{"formula": "Ir(111), with a quarter layer of O in fcc hollows (2×2)", "case": "band of the symmetric Ru-C stretch of CH bonded to two C and Ru (one mode per cell) at the reacting site after the step RuCp2 → C10H9Ru* + H* (RuCp2 dissociates at a C-H bond of a ring), 1.0 nm² cell", "xc": "r²SCAN+rVV10", "remark": "not checked against measurements; the product may have lower forms", "IR intensity per cell from the dynamic dipole normal to the surface [km/mol]": 0.0}
{"formula": "HfZrO4", "sg": "Pc", "case": "Si on Hf's site next to interstitial O, polar orthorhombic phase, Hf and Zr in alternate (001) planes, charge +1, spin 1/2, about C1 symmetry, nucleus: Zr with 7 O at 2.03 to 2.31 Å, 2.91 Å from the atom with the most spin", "xc": "PBEsol on HSE06 geometries", "remark": "this charge is never the stable one", "C_Q(⁹¹Zr) [MHz]": -42.3, "Voronoi spin population of the atom [electrons]": 0.002}
{"formula": "reaction ScCp2Cl(g) + SiCl4(g) + 5/2 H2(g) → ScSi(s) + 5 C2H2(g) + 5 HCl(g)", "xc": "rev-vdW-DF2", "remark": "this method missed its lab check, putting depositions too far uphill", "reaction energy (electronic) [eV]": 16.09, "ΔG_rxn (200 °C, each gas at 1 bar) [eV]": 11.24, "ΔG_rxn (300 °C, each gas at 1 bar) [eV]": 10.32, "ΔG_rxn (400 °C, each gas at 1 bar) [eV]": 9.40}
{"formula": "hexagonal Ti₂AlC", "sg": "P6₃/mmc, No. 194", "case": "Ar diffusing interstitially, on the way Ar takes a site of Al and pushes that atom out", "xc": "PBEsol on rescaled r²SCAN geometries", "remark": "not checked against measurements; one hop wasn't confirmed by a DFT saddle, so a barrier may be higher; a lower path may have been missed", "3D migration energy barrier E_m without zero-point correction [eV]": 5.75, "migration energy E_m for three-dimensional diffusion including r2SCAN ZPE [eV]": 5.75}
{"formula": "O vacancy with added F near the interface of nitrided SiO2 on the polar faces of 4H-SiC", "case": "0.9 Å into the amorphous SiO2 from interface 1, the Si face, (0001), of 4H-SiC against nitrided SiO2", "xc": "DFT-HSE06", "remark": "one site in one model", "integrated spin density in charge state -1 [Bohr magnetons]": 0.00, "closest-neighbor bond length of the F atom, to Si, charge state -1 [Å]": 1.667, "partial charge of the fluorine atom from intrinsic atomic orbitals, charge state -1 [e]": -0.60}
{"formula": "monoclinic ZrO2", "sg": "P21/c", "case": "Mn on Zr's site, net spin 4 μB at charge -1 and 5 μB at charge -2", "xc": "HISS", "ΔQ (-1/-2) [amu^½ Å]": 2.83, "max. atomic displacement, -1/-2 [Å]": 0.25}
{"formula": "adsorbate-free Co(0001)", "case": "N atom (bonded to 3 H, and to Co of the surface) of intact adsorbed NH3, coverage 1.19 per nm²", "xc": "PBEsol ΔSCF on r²SCAN+rVV10 geometries", "remark": "not checked against measurements", "shift in N 1s core ionisation energy (binding energy plus adsorbate-free surface work function) relative to nitrogen attached to 3 H in NH₃ gas [eV]": -0.49}
{"formula": "1T-hafnium(IV) sulfide", "sg": "P3̄m1, No. 164", "case": "Ruᵢ, in the growth that favours it most, with chemical potentials relative to the elements of 0 eV for Ru", "xc": "r²SCAN+rVV10 with HSE06 band edges", "remark": "a lower state may be missing; not converged with the cell's size; not checked against measurements", "E_form at the VBM (q = +4) [eV]": -1.55, "E_form at the VBM (q = +3) [eV]": -1.58}
{"formula": "a-Ga-Zn-O (cation ratio Ga:Zn = 1:5)", "case": "Ga atom (bonded to 4 O; 3.21 Å from the defect) at interstitial H (charge +1; as a hydroxyl; nearest metals Zn at 2.4 Å, Zn at 2.5 Å, Zn at 2.5 Å, Zn at 2.6 Å and Zn at 2.8 Å)", "xc": "DFT-r2SCAN", "remark": "not checked against measurements; a learned potential made the glass; includes a lasting rearrangement of the glass; without the cell's charged background, about 0.2 eV higher per unit of positive charge; with the core hole its sign may differ", "ΔE_B(Ga 1s, initial state) with respect to the pristine-film Ga average [eV]": -0.34, "ΔE_B(Ga 1s, initial state) with respect to the same site in the defect-free cell [eV]": 0.00}
{"formula": "third transition state in the aqueous cleavage of the Si-O bond of Si(CH3)F2-OSiH3 (a cluster model of a low-k organosilicate) by acid hydrolysis with H3O⁺", "case": "3 further explicit waters, etchant at 1 mol/L, associative path; at this point: Si-O breaks and H transfer", "xc": "ωB97M-V/SMD//B3LYP-D4", "Wiberg bond index (WBI) for the Si-O bond to the departing group": 0.30, "central Si atomic charge (IAO) [e]": 1.91, "leaving-oxygen IAO charge [e]": -0.84}
{"formula": "B-Nb2O5", "sg": "C2/c", "case": "Sr on Nb's site, with the pure elements as reservoirs", "xc": "r²SCAN with HSE06 band edges", "remark": "not checked against measurements", "formation energy with the Fermi level at midgap [eV]": 5.10, "preferred defect charge q with the electron chemical potential at mid-gap [e]": -3}
{"formula": "Si vacancy decorated with 4 H atoms near the interface of SiO₂ on Si-strained Si₀.₇₅Ge₀.₂₅(110)", "case": "2.9 Å into the Si0.75Ge0.25 from interface 1", "xc": "DFT-HSE06", "remark": "one site in one model; not checked against measurements", "dissociation energy into 4 free H atoms, Fermi level at the CBM of Si₀.₇₅Ge₀.₂₅ [eV]": 10.28}
{"formula": "cubic OsAl", "sg": "Pm3̄m, No. 221", "case": "K_Os, rich limits set by the pure elements or spontaneous vacancies, ignoring other compounds", "xc": "optB86b-vdW on r²SCAN geometries", "remark": "not checked against measurements", "solution energy of K under Os-rich conditions, relative to bulk K [eV]": 5.03, "solution energy of K under Al-rich conditions, relative to bulk K [eV]": 4.29}
{"formula": "glassy SiO_x at x = 1.5 (Si₄₄O₆₆ structural model)", "case": "reaction Si-O + NH3 → Si-NH2 + H-O of one molecule with one Si-O bond, at one 1.62 Å bond picked as typical, with the attacked Si bonded to 3 O and 1 Si, and the leaving O to 2 Si at an angle of 150° to the bond, before the molecule comes", "xc": "r²SCAN+rVV10", "remark": "the glass is a bond-switching model", "Bader charge on the attacked Si atom [e]": 2.29, "Bader charge of the leaving oxygen [e]": -1.64}
{"formula": "In-Ga-Zn oxide (amorphous, 2:1:1 metal atomic ratio)", "case": "O atom (bonded to 4 In; 2.92 Å from the defect) at an O vacancy with one H 2.2 Å away (charge -1; as H on metal; the missing O was bonded to 1 In and 2 Ga; the metals nearest to the vacant site are Ga at 1.0 Å, Ga at 1.8 Å, In at 2.7 Å, In at 3.0 Å and Zn at 3.4 Å)", "xc": "HSE06 on r²SCAN geometries", "remark": "such values missed their lab check; a learned potential made the glass; metals trap two of the electrons, and in HSE06 such forms are almost never as stable as charge +1", "C_Q(¹⁷O) [MHz]": 1.60}
{"formula": "cubic AuAl₂ (gold dialuminide)", "sg": "Fm3̄m, No. 225", "case": "vacancy-mediated Ru diffusion, on Al's site, paired with a vacancy of Al, rich limits set by the pure elements or spontaneous vacancies, ignoring other compounds", "xc": "PBEsol on r²SCAN geometries", "remark": "the same calculation in r2SCAN missed its lab check; an upper bound; diffusion in real samples may be far faster", "activation energy for diffusion including vacancy formation in the gold-rich limit [eV]": 1.96, "activation energy for diffusion including vacancy formation in the aluminum-rich limit [eV]": 2.63}
{"formula": "In-Ga-Zn oxide (amorphous, 3:1:1 metal atomic ratio)", "case": "O atom (of those within 4 Å) whose 1s level changes most at an O vacancy (charge 0)", "xc": "r²SCAN ΔSCF", "remark": "not checked against measurements; a learned potential made the glass; some sites may ionize in a larger cell; some sites aren't minima in HSE06; some sites include a lasting rearrangement of the glass", "ΔE_B(O 1s) relative to the O average in the defect-free film (mean of 31 sites) [eV]": 0.10, "O 1s chemical shift with respect to the average O 1s binding energy in the defect-free film, lowest of 31 sites [eV]": -0.62, "O 1s binding energy minus its mean over O atoms in the defect-free film, highest of 31 sites [eV]": 0.83, "1σ width of the O 1s core-level shift (CLS) distribution for 31 sites [eV]": 0.42, "average O 1s BE shift for the 3 sites with 2 In and 1 Ga nearest neighbors (vs. the O mean in the defect-free film) [eV]": 0.01, "average O 1s binding energy shift of the 3 O atoms coordinated by 2 In, 1 Ga and 1 Zn, with respect to the O average in the defect-free film [eV]": 0.31}
{"formula": "NiAl3", "sg": "Pnma", "case": "cleavage on the (001) plane, cementite-type structure, axes c < a < b", "xc": "DFT-r2SCAN", "remark": "this method missed its lab check; leaves out plastic flow and lattice trapping", "lowest mode-I Griffith critical stress intensity K_G among all crack-front directions [MPa m^0.5]": 0.74, "ideally brittle (Griffith) mode I toughness, maximised over crack front orientation [MPa m^0.5]": 0.76}
{"formula": "bare Al(111)", "case": "C atom (in CH3; bonded to 3 H, and to Al of the surface) of the adsorbed product of the step Pt(MeCp)Me3 → Pt(MeCp)Me2* + Me*, coverage 0.91 per nm²", "xc": "PBEsol ΔSCF on r²SCAN+rVV10 geometries", "remark": "its lab check passed, but had no case like this; the product may have lower forms", "C 1s core-level binding energy relative to E_F (calibrated against one experimental peak) [eV]": 283.22}
{"formula": "reaction Ru(CH2CHCHCH2)(PhEt)* → Ru(CH2CHCHCH)(PhEt)* + H* on Ru(0001)", "case": "PhEt: ethylbenzene", "xc": "r²SCAN+rVV10//rev-vdW-DF2", "remark": "this method puts whole depositions too far uphill; a bond is so stretched that an adsorbate may be little more than its pieces", "energy change of the surface reaction, each species adsorbed on its own [eV]": -0.77}
{"formula": "Cl-terminated Si₀.₅Ge₀.₅(100)-(2×1) with one Cl per dimer atom", "case": "etch step (*Ge)(*Si)GeCl2 + H(g) → (*Ge)GeHCl2 + *Si• (H• breaking the Ge-Si back bond, from the Ge side; once the site has reacted with 1 Cl2), at a site with one Ge that starts bonded to Cl at 2.18, Cl at 2.27, Si at 2.44 and Ge at 2.52 Å, whose 2.44 Å bond breaks, 1.22 nm² cell", "xc": "RPBE//r²SCAN+rVV10", "remark": "r2SCAN+rVV10 missed its lab check on barriers; a lower path may exist; for an etchant aimed at that atom, though a free one may go elsewhere; includes the strain of a crowded layer; one random arrangement of the alloy; semilocal DFT tends to lower or remove radicals' barriers", "intrinsic activation barrier (referenced to the adsorbed reactants) [eV]": 0.22, "transition state energy E_TS referenced to the free reactants [eV]": 0.29, "back-reaction barrier [eV]": 1.56, "ΔE‡_overall (maximum of E_j − E_i with state j after state i) [eV]": 0.29}
{"formula": "the reaction SiBrN(CH3)2* → SiN(CH3)2* + Br* on Si-terminated C49-TiSi2(021) (axes a < c < b)", "xc": "rev-vdW-DF2", "TS Si···Br distance (bond cleavage) [Å]": 2.66, "magnitude of the imaginary vibrational wavenumber at the saddle point, slab kept rigid [cm⁻¹]": 43, "net atomic Bader charges summed over the adsorbate in the transition state [e]": -0.32, "ZPVE correction to the forward barrier height [eV]": -0.04}
{"formula": "homogeneous gas-phase protolytic reaction between WH(O)F₃ and H₂ producing WH₂(O)F₂ and HF", "xc": "ωB97X-D3(BJ) (ωB97X-V for some structures)", "activation entropy at 298 K and 1 bar relative to the separated reactants on the singlet surface [J/(mol K)]": -115.9, "ZPVE term in the enthalpy barrier for the singlet channel with respect to infinitely separated reactants [kJ/mol]": 13.8}
{"formula": "gas-phase oxidative addition NbHCp2 + H2 → NbH3Cp2", "xc": "collision theory for hard spheres 5 Å across", "remark": "not checked against measurements; no saddle was found, and the real rate may be far lower; the pair may lose H2 instead; needs a change of spin, so may be far slower; may be far slower at low pressure", "common logarithm of an upper bound on the second-order rate constant in cm³/molecule/s (100 °C, singlet reaction path, infinite-pressure limit)": -8.8, "common logarithm of an upper bound on the second-order rate constant in cm³/molecule/s (200 °C, singlet reaction path, infinite-pressure limit)": -8.8, "common logarithm of an upper bound on the second-order rate constant in cm³/molecule/s (300 °C, singlet reaction path, infinite-pressure limit)": -8.7, "common logarithm of an upper bound on the second-order rate constant in cm³/molecule/s (400 °C, singlet reaction path, infinite-pressure limit)": -8.7}